Simulation summary

| formula | space group | theory | remark | formation energy per atom [eV atom⁻¹] |
|---|---|---|---|---|
| Au₂SeCl₂ | P-1, No. 2 | DFT (PBEsol) | - | -0.25 |
| AlZn₂SrSi | I4mm, No. 107 | hybrid DFT (HSE06) | doubtful: it includes the strain energy of another functional's geometry | -0.29 |
| FeTlKRbO₄ | I-4, No. 82 | N12 | not the ground state | -1.08 |
| Zr2TiNb2N5 | I4mm | hybrid DFT (HSE06) | doubtful: it includes the strain energy of another functional's geometry | -1.49 |